Calculated properties

We ran optPBE-vdW on a neutral Ca-on-Pt antisite in Ca3Pt2Ga9 [C2/m] (28-atom cell, from the pure elements) (remark: doubtful: it includes the strain energy of another functional's geometry) and found that its E_f is 1.79 eV.
We ran rev-vdW-DF2 on a neutral Ga-on-Sb antisite (next to 1 Ga and 3 In) in In3Ga3As4Sb2 [Pm] (24-atom cell, from the pure elements) (remark: doubtful: it includes the strain energy of another functional's geometry) and found that its E_f is 0.50 eV.
We ran r²SCAN on a Br_S center (next to 1 Hf and 2 Zr) in a sheet of HfZrTaS6 (substitution level 1/18) (remark: doubtful: the cells may differ in a second way, such as a distortion that only some of them made, so their differences needn't come from the stated change) and found that its relative variation of the area per atom is 0.447 %.
We ran HSE on a 2D sheet of monoclinic MoTlOI4 [C2, no. 5] (layer count 1) (remark: not the ground state) and found that its net spin moment is 0.14 μB/atom.
When monoclinic Hf2CoAu [P21/m, no. 11] is calculated with rMS-RPBEl (remark: doubtful: it includes the strain energy of another functional's geometry), the heat of formation is -0.50 eV atom⁻¹.
We ran LAK on orthorhombic zinc tin nitride(010) [Pna21, no. 33] (10.1 Å thick film) and found that its ionisation energy is 5.65 eV.
When a (001) surface slab of Ag4Cu (~11 Å slab cut parallel to the {103} planes of the tetragonal parent structure) is calculated with LDA, the work function is 4.61 eV.
When the (10-11) surface of HfZr2 [P6/mmm] (10.0 Å film) is calculated with r2SCAN+SOC, the surface formation energy is 1.95 J m-2.